DFT results

According to DFT (r2SCAN), Al$_2$Au$_8$Ca (space group C2/m) has an imaginary part of the interband dielectric function at 3 eV of 8.1 and an imaginary part of the interband dielectric function at 5 eV of 4.8.